DFT results

When a neutral Mg vacancy defect (VMg) (12-fold site) in CaMg8Al4 [#12] (supercell size: 26 atoms) is calculated with TM, the electronic density of states near the Fermi level (within about 0.4 eV) is 0.421 states/eV per atom.

When VIn3Ga [#166] is calculated with r2SCAN, the electronic density of states near the Fermi level (within about 0.4 eV) is 0.509 states/eV per atom, the degree of spin polarisation around EF is -42.92 %, the largest single-site spin moment (m_max) is 0.954 μB and the enthalpy of mixing ΔH_mix from the Im-3m end members VGa4 and VIn4 is 11.40 meV atom⁻¹.

We ran TPSS on Si substituting for Al (site 1 of 3) in LaScAl4 [Pmma] (1 in 16) and found that its electronic density of states near the Fermi level (within about 0.4 eV) is 0.531 states/eV per atom.

When La2PtAl3 [#166] is calculated with TM, the electronic density of states near the Fermi level (within about 0.4 eV) is 0.595 states/eV per atom.

When Nb12AlSi5C6 [#189] is calculated with r2SCAN (remark: doubtful: the average over energy may be far from the value at the Fermi level itself, and can even change the other way), the electronic density of states near the Fermi level (within about 0.4 eV) is 0.361 states/eV per atom.

When rock-salt tantalum monocarbide is calculated with r2SCAN, the electronic density of states near the Fermi level (within about 0.4 eV) is 0.304 states/eV per atom.

When RuCo4Cu9 [P-6m2] is calculated with HISS, the electronic density of states near the Fermi level (within about 0.4 eV) is 0.297 states/eV per atom, the degree of spin polarisation around EF is -18.97 % and the largest single-site spin moment (m_max) is 1.905 μB.

We ran rev-vdW-DF2 on neutral interstitial Au (Au_i) in Sr2AuBi [#123] (supercell size: 32 atoms) and found that its electronic density of states near the Fermi level (within about 0.4 eV) is 0.338 states/eV per atom.

When a neutral Zn vacancy defect (VZn) (site 3 of 4) in Sr3Zn11 [#12] (supercell size: 28 atoms) is calculated with HSE03, the electronic density of states near the Fermi level (within about 0.4 eV) is 0.399 states/eV per atom.

We ran r²SCAN+SOC on Sr3Pd4Sn7 [#2] and found that its electronic density of states near the Fermi level (within about 0.4 eV) is 0.419 states/eV per atom.

When Hf on the Mg site (HfMg) (11-fold site) in beta′-Mg9Si5 (on 1 of 18 sublattice sites) is calculated with r2SCAN, the electronic density of states near the Fermi level (within about 0.4 eV) is 0.235 states/eV per atom.

We ran r2SCAN on ordered Y2Fe2In0.5Ga0.5 [#12] and found that its electronic density of states near the Fermi level (within about 0.4 eV) is 0.813 states/eV per atom, its VRH shear modulus G is 38.26 GPa, its polycrystalline Young's modulus (Hill) is 100.0 GPa, its enthalpy of mixing ΔH_mix from the Cmmm end members Y2Fe2In and Y2Fe2Ga is 8.766 meV atom⁻¹, its VRH Poisson's ratio is 0.307 and its polycrystalline longitudinal sound velocity is 4.656 km/s.

We ran LDA on Fe6GaGe [P4/mmm] and found that its electronic density of states near the Fermi level (within about 0.4 eV) is 0.974 states/eV per atom, its degree of spin polarisation around EF is -12.61 % and its largest single-site spin moment (m_max) is 2.492 μB.

When W on the Ca site (WCa) in CaYPd4In2 [#187] (on 1 of 4 sublattice sites) is calculated with r²SCAN+rVV10, the electronic density of states near the Fermi level (within about 0.4 eV) is 0.517 states/eV per atom.

When MgLa2Si2 [#127] is calculated with rVV10+SOC, the electronic density of states near the Fermi level (within about 0.4 eV) is 0.437 states/eV per atom.

We ran PBEsol on Si on the Ge site (SiGe) in Ca4Ag3Ge [#166] (on 1 of 4 sublattice sites) and found that its electronic density of states near the Fermi level (within about 0.4 eV) is 0.436 states/eV per atom.

When Ti4AlGeC2 [#187] is calculated with r2SCAN, the electronic density of states near the Fermi level (within about 0.4 eV) is 0.379 states/eV per atom.

When a neutral Ir vacancy defect (VIr) (4-fold site) in Mo2Ir3B5 [#44] (supercell size: 50 atoms) is calculated with MS1, the electronic density of states near the Fermi level (within about 0.4 eV) is 0.343 states/eV per atom.

When a neutral Ge vacancy defect (VGe) (next to 2 Ge, 2 Ir and 4 Ni) in IrNiGe2 [#26] (supercell size: 32 atoms) is calculated with TM, the electronic density of states near the Fermi level (within about 0.4 eV) is 0.430 states/eV per atom.

We ran HSE06 on a neutral O interstitial in Pd5Cu4 [I4/mmm] (27-atom cell) and found that its electronic density of states near the Fermi level (within about 0.4 eV) is 0.461 states/eV per atom.

We ran r2SCAN on Re on the Mo site (ReMo) in TaMoNiAl [#216] (x_Re = 25%) (remark: doubtful: the average over energy may be far from the value at the Fermi level itself, and can even change the other way) and found that its electronic density of states near the Fermi level (within about 0.4 eV) is 0.472 states/eV per atom.

When Ag on the Sn site (AgSn) in Ti2Sn [#194] (on 1 of 12 sublattice sites) is calculated with LDA, the electronic density of states near the Fermi level (within about 0.4 eV) is 1.076 states/eV per atom.

When TiTa6W [Pm-3] is calculated with HSE06, the electronic density of states near the Fermi level (within about 0.4 eV) is 0.637 states/eV per atom.

When Ru on the Ti site (RuTi) (site 2 of 2) in gamma-trititanium pentoxide (on 1 of 12 sublattice sites) is calculated with HSE06 (remark: doubtful: the cell isn't fully relaxed), the electronic density of states near the Fermi level (within about 0.4 eV) is 0.005 states/eV per atom, the net μ_spin per cell is 6 μB and the largest single-site spin moment (m_max) is 0.719 μB.